Computed values

| Formula | Symmetry | Theory | Remark | Result |
|---|---|---|---|---|
| MoTc2Ni3Si3 | Pnma | r²SCAN | the magnetic order is undecided | largest atomic moment 0.28 μB; magnetisation 0.07 T; size of the spin polarisation at Fermi level 5 %; lead of parallel spins over the best other order 0.0 meV per magnetic atom |
| SrFeSi₂O₆ | Pbca | r²SCAN+U | - | largest atomic moment 3.46 μB; magnetisation 0.00 T; lead of parallel spins over the best other order -1 meV per magnetic atom |
| Lu6Mo2CrFe9 | P-3m1 | r²SCAN | - | largest atomic moment 3.08 μB; magnetisation 0.13 T; size of the spin polarisation at Fermi level 8 % |
| Fe₂SiO₃Se | I4/mmm | r²SCAN+rVV10 | - | largest atomic moment 3.23 μB; magnetisation 0.00 T; lead of parallel spins over the best other order -103 meV per magnetic atom |
| AlTi₃S₆ | P1̄ | r²SCAN | - | largest atomic moment 0.72 μB; magnetisation 0.00 T; lead of parallel spins over the best other order -16 meV per magnetic atom |
| Ba₄ZrIr₂O₁₂ | R3̄m | r²SCAN | the magnetic order is undecided | largest atomic moment 0.99 μB; magnetisation 0.00 T |
| CuAsF5 | P21 | r²SCAN+rVV10 | - | largest atomic moment 0.74 μB; magnetisation 0.00 T; lead of parallel spins over the best other order -28 meV per magnetic atom |
| Cu₂IrO₅ | Pnna | r²SCAN | - | largest atomic moment 0.42 μB; magnetisation 0.00 T; size of the spin polarisation at Fermi level 0.00 % |
| YZrIrO6 | Pca21 | r²SCAN | - | largest atomic moment 0.57 μB; magnetisation 0.00 T; lead of parallel spins over the best other order -75 meV per magnetic atom |
| ZrVO₃ | R3̄ | r²SCAN+U | - | largest atomic moment 2.20 μB; magnetisation 0.00 T; lead of parallel spins over the best other order -114 meV per magnetic atom |
| NiTiMoO₆ | Pbcn | r²SCAN+U | the magnetic order is undecided | largest atomic moment 1.67 μB; magnetisation 0.00 T; lead of parallel spins over the best other order 0.0 meV per magnetic atom |
| CoPd₂H₂ | R3̄m | r²SCAN | - | largest atomic moment 1.64 μB; magnetisation 0.00 T; size of the spin polarisation at Fermi level 0.00 %; lead of parallel spins over the best other order -17 meV per magnetic atom |